Computed values

Formula  Theory  Remark  log₁₀ of an upper limit to the reaction efficiency per collision at 100 °C in the high-pressure limit  log₁₀ of an upper limit to the reaction efficiency per collision at 200 °C in the high-pressure limit  log₁₀ of an upper limit to the reaction efficiency per collision at 300 °C in the high-pressure limit  log₁₀ of an upper limit to the reaction efficiency per collision at 400 °C in the high-pressure limit
the gas-phase oxidative addition Ni(CO)3 + SiHCl3 → NiH(SiCl3)(CO)3  collision-limit rate theory on ωB97M-V//ωB97X-D3(BJ)  this method missed its lab check on rates; no saddle was found, and the real rate may be far lower; may be far slower at low pressure; the bond is only partly broken in the product  -1.4  -2.2  -2.7  -3.0